When A15 AlNb₃ (Pm3̄n) is calculated with GGA-PBEsol (remark: doubtful: the average over energy may be far from the value at the Fermi level itself, and can even change the other way), the DOS within ~0.4 eV of E_F is 1.283 states/eV per atom.